crystal; system; functional; remark; result
Si dangling bond with two C back-bonds and one N back-bond near the nitridated SiO2/4H-SiC(11-20) interface; 0.6 Å into the 4H-SiC from interface 1, total charge 0, reaction: Si• + NH3 → Si-NH2 + H; r2SCAN+rVV10; "one path at one site in one model; the bonds that change differ from those named; not checked against measurements"; "initial-state energy on the reaction path, measured from the bare neutral dangling bond and isolated NH3 -0.90 eV; ΔETS vs. DB⁰ + NH3(g) 0.31 eV; final-state energy on the reaction path, measured from the unreacted neutral dangling bond and isolated NH3 0.08 eV"
Si dangling bond backed by two O and one Si near the SiO2/Si(111) interface; 1.4 Å into the amorphous SiO2 from interface 1, total charge 0, reaction: Si• + NH3 → Si-NH2 + H; HISS; "one path at one site in one model; the released atom ends up bonded, not free; an end point may not be fully relaxed; not checked against measurements"; initial-state energy on the reaction path, measured from the bare neutral dangling bond and isolated NH3 0.21 eV